Crystal	Space group	Case	Functional	Remark	Result
AlCl3 adsorbed on hydroxylated monoclinic HfO2(001), with 7.6 bridging OH per nm²	-	coverage 0.95 per nm², intact	HSE06-D3//r2SCAN+rVV10	not checked against measurements; at best metastable, as a reacted form is lower in r2SCAN+rVV10	Ead referenced to 0.5 Al2Cl6 -2.29 eV
rutile-phase TiO2 containing 1 Be and 2 Sb in place of Ti atoms per 8 formula units	-	lowest-energy ordering found, stress-free lattice, symmetry P1, ideal rutile axes chosen so that a ≤ b, single domain, mechanically clamped response at 0 K	r2SCAN+rVV10 with PBEsol's Born charges and ε∞	this method missed its lab check; the rutile cell is partly reconstructed; the cell is polar, so this may be a frozen ferroelectric's response; undoped rutile TiO2 comes out much too soft	ΔD/(ε0 ΔE) along b between E = ±1 MV/cm 38.5; polarization change ΔP along b under a field of 1 MV/cm applied in the stiffer sense 3.19 μC cm⁻²; volumetric capacitive energy density at 1 MV cm⁻¹ along b, for the field sign giving the smaller induced polarization 1.57 J/cm³; field-induced polarization at 1 MV/cm along b in the softer sense 3.45 μC cm⁻²; energy storage density at 1 MV/cm along b, in the softer direction 1.75 J/cm³
H_i near the m-HfO2(001)/a-SiO2 interface	-	3.2 Å into the amorphous SiO2 from interface 2, bonded to 1 O at charge +1, bonded to 1 Si at charge -1, Fermi level at the VBM of monoclinic HfO2, against H2 molecules	HISS	one site in one model; not checked against measurements	formation energy, charge state 0 2.28 eV
β-gallium(III) oxide	-	W dopant on a Ga site, on Ga bonded to 6 O at 2.00 Å on average, magnetization 2 μB per cell at charge +1 and 3 μB per cell at charge 0	r2SCAN	one charge would lose its carrier to a band; this method missed its lab check	transition level ε(0/1+) measured from the VBM 3.22 eV; transition level ε(0/1+) measured down from the CBM -0.20 eV
ZB gallium(III) arsenide	-	As vacancy defect, overall spin moment 0 μB when the defect charge is +3, 1 μB when it is +2	HISS	one charge is never the lowest (negative U)	mass-weighted displacement ΔQ between charge states +3 and +2 4.39 amu^½ Å; largest atomic displacement between the +3 and +2 charge states 0.27 Å
siloxane-bridged α-quartz SiO2(0001) with 0.7 HBr/nm² adsorbed on the bare surface	-	lateral cell area of 1.44 nm²	r2SCAN+rVV10	a rebuilt layer, which a real surface needn't reach	initial mean Bader charge of surface Si later bonded to 1 added Br 3.35 e; average Bader charge on surface Si atoms with 1 added Br, after surface modification 3.25 e; avg. Si-O back bond length, surface before modification, intact bonds, surface Si with 1 added Br 1.607 Å; ⟨d(Si–O)⟩ of the intact back bonds after modification for surface Si bonded to 1 of the added Br atoms 1.611 Å
CH3NH2 adsorbed on Si-terminated TaSi2(10-12)	-	-	rev-vdW-DF2	-	ZPE change on adsorption 0.09 eV; Bader net charge Q_ads 0.04 e; work function change upon adsorption at one adsorbate per 1.53 nm² -0.66 eV; highest harmonic wavenumber of the adsorbate 3392 cm⁻¹
freestanding anatase (I41/amd) TiO2 (001) slab with 8 cation layers	-	clean surface	one-shot HSE06 on r2SCAN+rVV10 orbitals and geometries	this method missed its lab check; the k-mesh can miss a band edge	E_vac − E_VBM(bulk) averaged over both surfaces 7.93 eV
TiO2 in the rutile structure with Al on 2 of the Ti sites and 1 O site left vacant in 8 formula units	-	lowest-energy arrangement considered, -1% biaxial epitaxial strain, (100) film, SG P1, axes as in ideal rutile	LDA	the same calculation in r2SCAN+rVV10 missed its lab check; r2SCAN+rVV10 missed a lab check of how strain shifts anatase's soft mode; undoped rutile TiO2 comes out much too soft	soft-mode frequency along the a axis 121 cm⁻¹; soft TO mode frequency for E ∥ b 121 cm⁻¹; wavenumber of the soft transverse optical phonon polarised along c 162 cm⁻¹; fractional soft-mode contribution to ε_ion along a 0.12; fraction of the b-axis ionic permittivity due to the soft mode 0.11; fraction of the c-axis ionic permittivity due to the soft mode 0.49
hydrolytic Si–N scission by the acid H3O⁺(aq) in a SiH(OH)2-NHSiH3 cluster representing silicon nitride	-	3 extra explicit H2O, [etchant] = 1 M, associative pathway	r2SCAN-D4/SMD//B3LYP-D4	this method missed its lab check	ΔG of the reactant complex vs. separated reactants (25 °C) 25.3 kJ/mol; ΔG of the adduct intermediate with respect to the separate reactants at 25 °C 18.2 kJ/mol; Gibbs free energy of TS2 (Si–N bond cleavage with H transfer) relative to the separated reactants at 25 °C 20.4 kJ/mol; Gibbs energy ΔG of the post-reactive complex relative to the reactants at infinite separation (25 °C) -35.0 kJ/mol
the reaction P(CH3)2* → PCH3* + CH3* on Cu(111)	-	-	rev-vdW-DF2	not checked against measurements	reaction energy relative to isolated adsorbed species, without coadsorbate interactions 0.61 eV
As_Si in TiSi(210) (top surface layer, Si/Ti-terminated)	-	axes b < c < a	rev-vdW-DF2	-	height of As relative to the top atomic plane of the clean surface 0.09 Å; distance of As from the ideal lattice position 0.10 Å; shortest As–Si distance 2.50 Å; shortest As–Ti distance 2.56 Å; partial charge on As from Bader analysis -1.21 e; maximum atomic displacement d_max in the host 0.06 Å
single La atom inserted into an amorphous SiCN:H network with 39 at.% H	-	defect charge +3, energetically preferred site of each cell, arithmetic mean over cells	r2SCAN	the glass is a bond-switching model	net atomic charge of La from Bader analysis 2.05 e; spin moment of the whole cell (N↑ − N↓) 0 Bohr magnetons
wurtzite AlN	P63mc	B on Al's site next to Be on Al's site, charge -1, C1 symmetry, atom: the defect's B, with 4 N as neighbours	r2SCAN	-	Einstein frequency along the stiffest axis (all other atoms fixed) 662 cm⁻¹; ν̃_E (intermediate-stiffness axis, all other atoms fixed) 610 cm⁻¹; Einstein wavenumber along the softest principal axis (all other atoms fixed) 558 cm⁻¹
reaction Ir(Me-amd)(CO)2(g) → Ir(s) + 1/2 CH3CHNCH3(g) + 1/2 CH3NCCH2(g) + CH2NH(g) + 2 CO(g)	-	Me-amd: N,N'-dimethylacetamidinate	rev-vdW-DF2	this method missed its lab check, putting depositions too far uphill	electronic energy of reaction 3.10 eV; Gibbs free energy of reaction at 200 °C and 1 bar partial pressure of each gas 0.73 eV; Gibbs free energy of reaction at 300 °C and 1 bar partial pressure of each gas 0.29 eV; Gibbs free energy of reaction at 400 °C and 1 bar partial pressure of each gas -0.14 eV
elemental silver	Fm-3m, No. 225	freestanding 1.23 nm thick membrane with (100) surface orientation, made, 6 monolayers	r2SCAN	not checked against measurements	energy per atom relative to the bulk crystal at 0 K 0.175 eV/atom; surface excess energy based on nominal area at 0 K 1.00 J m-2